Calculated properties

F₈MgNbO₂V [No. 8] by DFT (LDA) => atomic volume 14 Å^3/atom
Ag₄S₇Te [No. 1], (001) in-plane biaxial strain of +3.6% by DFT-PBEsol => softest optical mode frequency at q = 0 (negative if unstable) 24.71 1/cm
ScNbSe₄ (scandium niobium selenide) [No. 13] by DFT-PBEsol => average DOS within approximately ±0.4 eV of the Fermi level 0.333 states/eV per atom, Hill shear modulus 33.60 GPa, Hill Young's modulus EH 83.89 GPa, ν_VRH 0.248, longitudinal wave speed cL in a polycrystal 4.290 km/s, speed of sound (shear waves, polycrystal) 2.482 km/s
TiHfCr4 [F-43m] by DFT-PBEsol => bulk modulus B 210 GPa
AgCuGeS₂Te [No. 8], (010) in-plane biaxial strain of +3% by N12 => atomic volume 23 Å^3/atom
TaNb₂Rh₃ intermetallic [No. 123] by hybrid DFT (HSE06) => atomic volume 15 Å^3/atom
O₂SSc₂ [No. 164] by DFT-PBEsol => c13 97.23 GPa, c33 246.3 GPa, c44 95.52 GPa, ν_VRH 0.275, longitudinal wave speed cL in a polycrystal 8.093 km/s, speed of sound (shear waves, polycrystal) 4.505 km/s
MgSSe₄Zn₄ [No. 119], +2% uniaxial strain parallel to [001] by SevenNet-l3i5 (machine-learned potential) => softest optical mode frequency at q = 0 (negative if unstable) 43.68 1/cm
AgNCO [P21/m], -1% biaxial strain in the (001) plane by DFT (LDA) => calculated minimum vertical band gap 3.373 eV
InAlO2 [P63/mmc] by PET-OMAD-S (machine-learned potential) => bulk modulus B 161 GPa
MgAuZn2Se4 [I-42m] by PET-OMAD-S (machine-learned potential) (remark: doubtful: the cell is unstable against strain in DFT) => Hill shear modulus 14.89 GPa, Hill Young's modulus EH 41.21 GPa, c11 66.32 GPa, c12 49.65 GPa, c13 56.99 GPa, c33 84.88 GPa
TaSn3S5Se3 [Pm], on the lattice of VSn3S5Se3 by r²SCAN+rVV10 => softest optical mode frequency at q = 0 (negative if unstable) 36.70 1/cm
BaMnSb (barium manganese antimonide) [No. 129] by optB88-vdW (remark: not the ground state) => average DOS within approximately ±0.2 eV of the Fermi level 0.815 states/eV per atom, spin polarization near EF -90.18 %, maximum site-projected spin moment 3.934 μB
Zn5Se4Te [C2/m] by DFT (r2SCAN) => average DOS within approximately ±0.2 eV of the Fermi level 0.107 states/eV per atom
CaMoB₄ (calcium molybdenum boride) [No. 191] by DFT (r2SCAN) => calculated density 4.949 g/cc, nearest-neighbor distance averaged over all atoms 2.033 Å, lattice parameter a 3.062 Å, c-axis lattice parameter 7.407 Å, mean distance d_avg of the 12 nearest atoms from the Mo site 2.415 Å
Cd3Zn2Se4Te [Cm], at 4 GPa by PET-MAD-S 1.6 (machine-learned potential) => softest optical mode frequency at q = 0 (negative if unstable) 31.88 1/cm